reaction Ru(dmbd)(CO)3* → Ru(CO)3* + dmbd* on Al-terminated RuAl(100) precovered with 16.1 H per nm², 1.61 nm² cell, dmbd: 2,3-dimethylbutadiene; harmonic transition-state theory on RPBE//rev-vdW-DF2 (remark: DFT didn't follow the whole path; may be too fast, as any rise to the separated fragments isn't counted); log10 of the forward rate coefficient in s⁻¹ at 200 °C: 9.5; log10 of the forward rate coefficient in s⁻¹ at 300 °C: 10.0; log10 of the forward rate coefficient in s⁻¹ at 400 °C: 10.4; log10 γ (reaction probability per gas-phase collision with the surface, no blocking by the layer, 300 °C): -8.6
c-[C(CH(CH2)(CH3))CHCHC(CH3)CHCH]* + O* → c-[C(C(CH2)(CH3))CHCHC(CH3)CHCH]* + OH* on Ru(10-15); harmonic transition-state theory on rev-vdW-DF2 (remark: this method missed its lab check on barriers; a lower path, on which other bonds change too, may exist); log10 of the forward rate constant in s⁻¹ at 200 °C, per site at unit coverages: -2.7; log10 of the forward rate constant in s⁻¹ at 300 °C, per site at unit coverages: 0.0; log10 of the forward rate constant in s⁻¹ at 400 °C, per site at unit coverages: 1.9; log10 kb (s⁻¹ per site, unit coverages) at 300 °C: -2.8
surface reaction SiCl4_ad → SiCl3_ad + Cl_ad on Si-terminated NbSi2(10-12) in the presence of 5.2 coadsorbed I per nm², slab area 1.53 × 10⁻¹⁴ cm² per cell; harmonic transition-state theory on optB88-vdW//rev-vdW-DF2 (remark: the same calculation in rev-vdW-DF2 missed its lab check on clean surfaces' barriers; the surface itself rearranges; may be too fast, as any rise to the separated fragments isn't counted); log10 of the forward rate coefficient in s⁻¹ at 200 °C: -1.4; log10 of the forward rate coefficient in s⁻¹ at 300 °C: 1.0; log10 of the forward rate coefficient in s⁻¹ at 400 °C: 2.6; log10 γ (reaction probability per gas-phase collision with the surface, no blocking by the layer, 300 °C): -9.8
dissociation of adsorbed (CH3)2NNH2 into adsorbed CH3N(CH2)NH2 and H on NH-precovered Rh(111) (7.9 NH per nm²), slab area 1.01 × 10⁻¹⁴ cm² per cell; harmonic transition-state theory on RPBE//rev-vdW-DF2 (remark: the barrier may be too high, as the path starts above the reactants' lowest state; may be too fast, as any rise to the separated fragments isn't counted); log10 of the forward rate coefficient in s⁻¹ at 200 °C: -7.4; log10 of the forward rate coefficient in s⁻¹ at 300 °C: -3.9; log10 of the forward rate coefficient in s⁻¹ at 400 °C: -1.5; log10 γ (reaction probability per gas-phase collision with the surface, no blocking by the layer, 300 °C): -21.2
the reaction NH3* → NH2* + H* on Mo(110) precovered with 1.1 PhMe per nm², 1.75 nm² cell; harmonic transition-state theory on optB88-vdW//rev-vdW-DF2 (remark: the same calculation in rev-vdW-DF2 missed its lab check on clean surfaces' barriers); log10 of the forward rate coefficient in s⁻¹ at 200 °C: 6.1; log10 of the forward rate coefficient in s⁻¹ at 300 °C: 7.2; log10 of the forward rate coefficient in s⁻¹ at 400 °C: 7.9; log10 kb (s⁻¹ per site, unit coverages) at 300 °C: -1.1
conversion of adsorbed N2H4 to adsorbed NH2NH plus adsorbed hydrogen on Ir(111) covered beforehand by 1.9 hfac per nm², 1.61 nm² cell, hfac: hexafluoroacetylacetonate; harmonic transition-state theory on optB88-vdW//rev-vdW-DF2 (remark: the same calculation in rev-vdW-DF2 missed its lab check on clean surfaces' barriers; the barrier may be too high, as the path starts above the reactants' lowest state); log10 of the forward rate coefficient in s⁻¹ at 200 °C: 2.7; log10 of the forward rate coefficient in s⁻¹ at 300 °C: 4.6; log10 of the forward rate coefficient in s⁻¹ at 400 °C: 5.9; log10 kb (s⁻¹ per site, unit coverages) at 300 °C: 4.2
elementary step *Si2H6 → *SiH3SiH2 + *H on the Ni/Si-terminated (010) facet of NiSi in the cell setting with b < a < c; harmonic transition-state theory on r2SCAN+rVV10//rev-vdW-DF2 (remark: the same calculation in rev-vdW-DF2 missed its lab check on barriers; an adsorbate has partly split; further bonds break past the saddle); log10 of the forward rate coefficient in s⁻¹ at 200 °C: 10.8; log10 of the forward rate coefficient in s⁻¹ at 300 °C: 11.2; log10 of the forward rate coefficient in s⁻¹ at 400 °C: 11.6
the reaction Hf(CpH)Cl* → HfCl* + CpH* on Hf/N-terminated HfN(100); harmonic transition-state theory on optB88-vdW//rev-vdW-DF2 (remark: the same calculation in rev-vdW-DF2 missed its lab check on barriers; DFT didn't follow the whole path); log10 of the forward rate coefficient in s⁻¹ at 200 °C: -1.6; log10 of the forward rate coefficient in s⁻¹ at 300 °C: 0.9; log10 of the forward rate coefficient in s⁻¹ at 400 °C: 2.7; log10 kb (s⁻¹ per site, unit coverages) at 300 °C: 9.1
the reaction CH3N(CH)CH2* → CH3NCH2* + CH* on Al-terminated Ni2Al3(10-11); harmonic transition-state theory on rev-vdW-DF2 (remark: this method missed its lab check on barriers); log10 of the forward rate coefficient in s⁻¹ at 200 °C: 3.5; log10 of the forward rate coefficient in s⁻¹ at 300 °C: 5.3; log10 of the forward rate coefficient in s⁻¹ at 400 °C: 6.6; log10 kb (s⁻¹ per site, unit coverages) at 300 °C: -8.2
SiHI2* → SiI2* + H* on the Mo/Si-terminated (110) surface of tetragonal MoSi2; harmonic transition-state theory on RPBE//rev-vdW-DF2; log10 of the forward rate coefficient in s⁻¹ at 200 °C: 4.9; log10 of the forward rate coefficient in s⁻¹ at 300 °C: 6.4; log10 of the forward rate coefficient in s⁻¹ at 400 °C: 7.4; log10 kb (s⁻¹ per site, unit coverages) at 300 °C: 8.2